At the PBE+D3(BJ) level, a neutral selenium interstitial in rock-salt BaSe (32-atom supercell, Ba-rich conditions) (remark: doubtful: it includes the strain energy of another functional's geometry) shows an E_f of 5.94 eV.

According to DFT (PBE), AlIn3N4 [P3m1] has a volume of 14.7 Å³/atom.

According to vdW-DF2, the (100) surface of BaZnPF [P4/nmm] (4.2 Å film) has a surface energy of 0.69 J/m^2.

According to DFT (PBEsol), the CoNiSi₄(101) surface [P4/mmm] (d_slab = 9.2 Å) has a vacuum work function of 5.07 eV.

At the DFT-LDA level, the Ag(111) surface (d_slab = 4.8 Å) shows a surface energy of 1.35 J/m^2. Experiment gives Ag (Fm-3m) a mean surface energy of 1.14 J/m² (crystal-vapor).

According to DFT (PBE), nitrogen-site sulfur (next to 2 Hf and 4 Ti) in Hf₃TiC₂N₂ [P4mm] (1 of 8 replaced) has a density of states within about 0.4 eV of the Fermi energy of 0.217 states/eV per atom.

According to r2SCAN meta-GGA, a substitutional gold dopant in fcc Mg (1 of 27 replaced) has a density of states within about 0.4 eV of the Fermi energy of 0.430 states/eV per atom.

According to DFT (PBE), the (110) surface of 3C-SiC [F-43m] (6.2 Å film, hydrogen-capped) has a nucleus-to-nucleus film thickness excluding hydrogen atoms of 4.616 Å and a smallest separation between two non-hydrogen atoms of 1.874 Å.

According to PBE+D3(BJ), neutral selenium on the tellurium site (site 1 of 8) in Bi₃Sb₃SeTe₈ [P1] (30-atom supercell, elemental reference states) has an E_f of -0.17 eV.

According to DFT (PBEsol), strontium-site yttrium in SrCu₄As₂ [R3̄m] (1 of 4 replaced) has a substitution energy E_sub of -0.27 eV.

At the r2SCAN meta-GGA level, the CoNiGeSi(100) surface [P2₁] (d_slab = 9.2 Å) (remark: doubtful: it includes the strain energy of another functional's geometry) shows a surface energy of 1.31 J/m^2.

According to PET-MAD-S 1.6 (machine-learned potential), the cubic BaF₂(111) surface [Fm3̄m] (d_slab = 10.8 Å) has a surface energy of 0.37 J/m^2. When it is measured, the surface energy is 0.28 J/m² ((111) face, extrapolated to 0 K, cleavage or contact angle).

According to DFT (PBEsol), a neutral silicon vacancy (4-fold site) in YPt₂Si₂ [P4/nmm] (supercell size: 30 atoms) has an average outward movement of the atoms coordinating the defect site of -0.096 Å and a largest host-atom relaxation distance of 0.098 Å.

At the SCAN level, a two-dimensional (2D) nanosheet of ZrSSe [P3m1] (layer count 2) (remark: doubtful) shows an electron affinity (EA) of 5.19 eV.

According to PBEsol+SOC, the Ru(0001) surface (d_slab = 8.6 Å) has a vacuum work function of 5.15 eV. In the lab, it shows a work function of 5.52 eV (single crystal, (0001) face, photoemission).

According to PBE0@PBE, the (100) surface of In2AlAs3 [I-4m2] (8.5 Å film) has a calculated band gap of 2.21 eV.